Simulation summary

With r2SCAN meta-GGA, we obtain for a neutral iridium monovacancy (VIr) (4-fold site) in orthorhombic Mo<sub>2</sub>Ir<sub>3</sub>B<sub>5</sub> (space group Imm2) (calculated in a cell of 50 atoms) a density of states within about 0.4 eV of the Fermi level of 0.341 states/eV per atom. With r2SCAN+D3(BJ), we obtain for a tin substitutional on selenium (SnSe) (site 1 of 4) in 4Ha-TaSe<sub>2</sub> (substitution level 1/32) (remark: doubtful: the cells may differ in a second way, such as a distortion that only some of them made, so their differences needn't come from the stated change) a density of states within about 0.4 eV of the Fermi level of 0.468 states/eV per atom. With TPSS, we obtain for orthorhombic La<sub>2</sub>CrFeB<sub>8</sub> (space group Amm2) a density of states within about 0.4 eV of the Fermi level of 0.251 states/eV per atom, a spin polarisation near the Fermi level of 34.41 % and a largest spin moment on one atom of 1.691 μB. With GGA-PBEsol, we obtain for trigonal Pt<sub>7</sub>Ni<sub>2</sub> (space group P-31m) a density of states within about 0.4 eV of the Fermi level of 1.455 states/eV per atom, a spin polarisation near the Fermi level of -27.86 % and a largest spin moment on one atom of 0.849 μB. Calculations on a carbon substitutional on boron (CB) in tetragonal HfCo<sub>2</sub>B<sub>2</sub> (space group I4/mmm) (substitution level 1/10) with HISS yield a density of states within about 0.4 eV of the Fermi level of 0.205 states/eV per atom. Calculations on tetragonal Fe<sub>6</sub>CoPt (space group I4/mmm) with MS-PBEl yield a density of states within about 0.4 eV of the Fermi level of 0.516 states/eV per atom, a spin polarisation near the Fermi level of -35.20 % and a largest spin moment on one atom of 2.833 μB. With HSE06 hybrid DFT, we obtain for a neutral Ag vacancy in La2NiAg (space group P21/m) (32-atom cell) a density of states within about 0.4 eV of the Fermi level of 0.722 states/eV per atom. With HSEsol, we obtain for a silicon substitutional on carbon (SiC) in hexagonal Ta<sub>2</sub>CN (space group P-6m2) (substitution level 1/8) a density of states within about 0.4 eV of the Fermi level of 0.432 states/eV per atom. Calculations on Au substituting for Nb in Nb2GaC MAX phase (space group P63/mmc) (6.25% Au) with optB88-vdW yield a density of states within about 0.4 eV of the Fermi level of 0.427 states/eV per atom. With r2SCAN+rVV10, we obtain for a neutral zinc monovacancy (VZn) in cubic MnNi<sub>2</sub>Zn (space group Fm-3m) (calculated in a cell of 32 atoms) a density of states within about 0.4 eV of the Fermi level of 0.315 states/eV per atom, a spin polarisation near the Fermi level of 10.47 %, a net spin moment of the cell of 38.68 μB and a largest spin moment on one atom of 3.747 μB. Calculations on orthorhombic Ca<sub>5</sub>LaAg<sub>4</sub>Ga<sub>2</sub> (space group Cmmm) (pair in the close arrangement) with DFT-LDA yield a density of states within about 0.4 eV of the Fermi level of 0.692 states/eV per atom. Calculations on a cesium substitutional on barium (CsBa) (site 1 of 2) in trigonal Ba<sub>3</sub>InSb<sub>2</sub>O<sub>9</sub> (space group P-3m1) (with 16.7% cesium) with r2SCAN meta-GGA yield a density of states within about 0.4 eV of the Fermi level of 0.035 states/eV per atom. With SCAN+rVV10, we obtain for a calcium substitutional on scandium (CaSc) (8-fold site) in hexagonal Sc<sub>5</sub>Si<sub>3</sub> (space group P6<sub>3</sub>/mcm) (substitution level 1/30) a density of states within about 0.4 eV of the Fermi level of 0.589 states/eV per atom. With DFT-LDA, we obtain for a palladium substitutional on cobalt (PdCo) (site 4 of 7) in hexagonal IrCo<sub>6</sub> (space group P-6m2) (with 8.33% palladium) a density of states within about 0.4 eV of the Fermi level of 1.101 states/eV per atom, a spin polarisation near the Fermi level of -28.53 %, a net spin moment of the cell of 18.18 μB and a largest spin moment on one atom of 1.783 μB. With GGA-PBEsol, we obtain for NpO (space group Fm-3m) (remark: doubtful) a density of states within about 0.4 eV of the Fermi level of 1.974 states/eV per atom and a spin polarisation near the Fermi level of 72.94 %. With r2SCAN meta-GGA, we obtain for a vanadium substitutional on silicon in tetragonal FeSi<sub>2</sub> (space group P4/mmm) (substitution level 1/16) a density of states within about 0.4 eV of the Fermi level of 0.488 states/eV per atom. Calculations on a neutral lanthanum monovacancy (VLa) (next to 18 Pt) in trigonal LaPt<sub>4</sub>Ni (space group P-31m) (calculated in a cell of 36 atoms) with HSE06 hybrid DFT yield a density of states within about 0.4 eV of the Fermi level of 0.543 states/eV per atom. With r2SCAN+SOC, we obtain for tetragonal Hf<sub>8</sub>Si (space group I4/mmm) a density of states within about 0.4 eV of the Fermi level of 0.950 states/eV per atom. With HSE06+D3(BJ), we obtain for triclinic Nb<sub>2</sub>MoSe<sub>6</sub> (space group P-1) a density of states within about 0.4 eV of the Fermi level of 0.236 states/eV per atom. Calculations on Pt5Pd3 (space group R-3m) with rVV10 yield a density of states within about 0.4 eV of the Fermi level of 1.610 states/eV per atom. With rev-vdW-DF2, we obtain for a cobalt substitutional on palladium (CoPd) in pyrite-type PdSe<sub>2</sub> (with 12.5% cobalt) a density of states within about 0.4 eV of the Fermi level of 0.598 states/eV per atom. Calculations on a calcium substitutional on tin (CaSn) in NiAs-type IrSn (with 4.17% calcium) with r2SCAN meta-GGA yield a density of states within about 0.4 eV of the Fermi level of 0.416 states/eV per atom. With HSE06 hybrid DFT, we obtain for a fluorine substitutional on carbon (FC) in tetragonal YC<sub>2</sub> (substitution level 1/16) a density of states within about 0.4 eV of the Fermi level of 0.191 states/eV per atom. Calculations on tetragonal Ti<sub>4</sub>NbVSi<sub>4</sub> (space group P4/m) with DFT-LDA yield a density of states within about 0.4 eV of the Fermi level of 0.586 states/eV per atom. With GGA-PBEsol, we obtain for MnFe2Co3Ni6 (space group P2/m) a density of states within about 0.4 eV of the Fermi level of 1.042 states/eV per atom, a spin polarisation near the Fermi level of -11.39 % and a largest spin moment on one atom of 2.748 μB. With r2SCAN meta-GGA, we obtain for a cobalt substitutional on gallium (CoGa) in D019 Mn<sub>3</sub>Ga (substitution level 1/6) (remark: not the ground state) a density of states within about 0.4 eV of the Fermi level of 0.670 states/eV per atom, a spin polarisation near the Fermi level of -46.34 %, a net spin moment of the cell of 67.88 μB and a largest spin moment on one atom of 3.819 μB. Calculations on a neutral Zr vacancy (8-fold site) in Zr5Sb3 (space group P63/mcm) (32-atom cell) with GGA-PBEsol yield a density of states within about 0.4 eV of the Fermi level of 0.837 states/eV per atom. With GGA-PBEsol, we obtain for a neutral aluminum antisite on the hafnium site (AlHf) (12-fold site) in monoclinic Hf<sub>6</sub>MoAl (space group C2/m) (calculated in a cell of 32 atoms) a density of states within about 0.4 eV of the Fermi level of 0.897 states/eV per atom. Calculations on a neutral titanium monovacancy (VTi) (site 1 of 2) in hexagonal Ti<sub>4</sub>GaAlN<sub>2</sub> (space group P-6m2) (calculated in a cell of 32 atoms) with HSE06 hybrid DFT yield a density of states within about 0.4 eV of the Fermi level of 0.297 states/eV per atom. With r2SCAN+D3(BJ), we obtain for a phosphorus substitutional on selenium (PSe) (site 1 of 5) in monoclinic Nb<sub>2</sub>W<sub>2</sub>S<sub>3</sub>Se<sub>5</sub> (space group Pm) (substitution level 1/10) a density of states within about 0.4 eV of the Fermi level of 0.419 states/eV per atom. Calculations on orthorhombic Ta<sub>4</sub>CdC<sub>2</sub>P (space group Amm2) with r2SCAN meta-GGA yield a density of states within about 0.4 eV of the Fermi level of 0.296 states/eV per atom. Calculations on B2 NiAl (space group Pm-3m) with HSE06 hybrid DFT yield a density of states within about 0.4 eV of the Fermi level of 0.295 states/eV per atom.